Calculated properties

compound; case; functional; quadrupole coupling constant eQV_zz/h of ¹³⁷Ba [MHz]; Voronoi atomic spin population ρ [electrons]
monoclinic hafnia; vacant oxygen site neighboring barium on the hafnium site, charge -1, spin 1/2, on the O site with 3 Hf at a mean 2.08 Å, about C1 symmetry, nucleus: Ba with 8 O at 2.38 to 3.37 Å, part of the defect, 3.54 Å from the atom with the most spin; DD-PBE0 on HSE06 geometries; -122; 0.168